Simulation summary

Q: What does RPBE ΔSCF on r2SCAN+rVV10 geometries give for a surface Mo atom (bonded to 10 Mo, and to O, Cl and Mo of the adsorbate; 0.2 Å above the adsorbate-free surface's top heavy atom) beside reacted MoO2Cl2 (split into ClMo (on Mo), 2 × O (on Mo) and Cl (on Mo)) on pristine molybdenum (110) substrate (coverage 0.89 per nm²) (remark: its lab check passed, but had no case like this; other products may be lower)?
A: The binding energy of the Mo 3d5/2 photoemission line (zero at the Fermi level, calibrated using one measured line) is 227.94 eV and the Mo 3d5/2 binding energy shift relative to the substrate peak is 0.04 eV.